amorphous HfO2 with 6.7 F per nm², reaction Ru(EtCp)2 → Ru(EtCp)* + EtCp* (Ru(EtCp)2 = bis(ethylcyclopentadienyl)ruthenium) at a full inhibitor layer of aniline (bound by aniline → aniline*; 3.3 per nm²), 1.19 nm² cell, gas at 10 Pa by transition-state theory on HSE06-D3(BJ)//r²SCAN+rVV10 (remark: not checked against measurements; from a constrained structure, not a true saddle; one patch of a glass that a learned potential made; the final products' energy is unknown; the slab has a lower form; with estimated vibrations) => log10 of the net rate per site in s⁻¹, ignoring competing reactions (150 °C) -50.0, log10 of the net rate per site in s⁻¹, ignoring competing reactions (250 °C) -40.7, log10 of the net rate per site in s⁻¹, ignoring competing reactions (350 °C) -34.3
clean Ru(0001), reaction C6H9* + H2O → BuCCH + OH* at a full inhibitor layer of 1-hexyne (bound by BuCCH → C6H9* + ½ H2; 6.3 per nm²), supercell area 1.57 nm², p_gas = 10 Pa by transition-state theory on optB88-vdW//r²SCAN+rVV10 (remark: r2SCAN+rVV10 missed its lab check on layers' densities and losses; other bonds change too) => Arrhenius activation energy of desorption of the gaseous product (250 °C) 1.66 eV, log10 of the rate constant of desorption of the gaseous product in s⁻¹ (250 °C) 4.1
TiN(100) (clean surface), reaction RuCpEt(CO)2 → Ru(C5H5)(CO)2* + Et* (RuCpEt(CO)2 = dicarbonyl(cyclopentadienyl)(ethyl)ruthenium) at a full inhibitor layer of aniline (bound by aniline → C6H6N* + ½ H2; 4.5 per nm²), less one molecule per cell,, 1.78 nm² surface unit cell by r²SCAN+rVV10 (remark: not checked against measurements) => transition-state energy (relative to the separated reactants) 0.53 eV, activation barrier (from the adsorbed state) 1.41 eV, shift of the transition-state energy by the inhibitor (inhibited less uninhibited surface, each at its best site) 0.86 eV, reaction energy (from the separated reactants to the adsorbed products) 0.02 eV
clean Cu(111), reaction Ru(EtCp)2 → C14H17Ru* + H* (by C-H scission; Ru(EtCp)2 = bis(ethylcyclopentadienyl)ruthenium) at a full inhibitor layer of butanoic acid (bound by nPrCOOH → C4H7O2* + ½ H2; 6.1 per nm²), less one molecule per cell,, supercell area 1.48 nm², p_gas = 10 Pa by transition-state theory on rev-vdW-DF2//r²SCAN+rVV10 (remark: not checked against measurements; an unconfirmed saddle; the inhibitors move aside, over an unknown barrier; with estimated vibrations) => Arrhenius activation energy of the reaction from the adsorbed state (250 °C) 2.26 eV, log10 of the rate constant of the reaction from the adsorbed state in s⁻¹ (250 °C) -7.9, log10 of the reverse rate constant in s⁻¹ (250 °C) 9.9, log10 of the reaction probability per collision (250 °C) -22.7
bare W(110), MoO2Br2 adsorbed on a full inhibitor layer of bis(dimethylamino)dimethylsilane (bound by SiMe2(NMe2)2 → SiC4H12N* + C2H6N*; 1.3 per nm²), 1.48 nm² cell, gas at 10 Pa by transition-state theory on r²SCAN+rVV10 (remark: not checked against measurements; with estimated vibrations) => log10 of the equilibrium fractional coverage by the intact molecule, ignoring reactions (400 °C) -4.5
amorphous SiO2 with 4.1 OH per nm², reaction Ru(tmm)(CO)3 → Ru(tmm)(CO)2* + CO (Ru(tmm)(CO)3 = tricarbonyl(trimethylenemethane)ruthenium) at a full inhibitor layer of phenylphosphonic acid (bound by PhPO3H2 + OH* → PC6H6O3* + H2O; 3.4 per nm²), 1.45 nm² cell, gas at 10 Pa by transition-state theory on r²SCAN+rVV10 (remark: not checked against measurements; from a constrained structure, not a true saddle; one patch of a glass that a learned potential made; the final products' energy is unknown; the slab has a lower form; with estimated vibrations) => log10 of the net rate per site in s⁻¹, ignoring competing reactions (150 °C) -70.0, log10 of the net rate per site in s⁻¹, ignoring competing reactions (250 °C) -57.0, log10 of the net rate per site in s⁻¹, ignoring competing reactions (350 °C) -48.1
OH-terminated hexagonal La2O3(0001) at a coverage of 10.0 OH nm⁻², tetrakis(dimethylamido)hafnium adsorbed on a full inhibitor layer of butanethiol (bound by BuSH + OH* → C4H9S* + H2O; 5.8 per nm²), 1.20 nm² surface unit cell by r²SCAN+rVV10 (remark: not checked against measurements; the slab has a lower form; the surface has many forms, and lower ones may exist) => molecular adsorption energy (negative if bound) -0.63 eV